Calculations on Li on Mg's site in Mg4HgS5 (R3m) (site 3a at 0 0 0, in the growth that favours it most) with r²SCAN with HSE06 band edges yield a formation energy with Fermi level in mid gap of 0.10 eV. With r²SCAN with HSE06 band edges, we obtain for an O self-interstitial in LaY3O6 (No. 5) (at the allowed chemical potentials that minimize its formation energy) (remark: further charges may be stable) a formation energy with Fermi level in mid gap of 0.08 eV.